Simulation summary

When hexagonal aluminium nitride [P$\bar{6}$m2, hexagonal] is calculated with PBEsol+D3(BJ) (remark: doubtful: it includes the strain energy of another functional's geometry), the energy relative to the wurtzite structure is 717.5 meV/atom.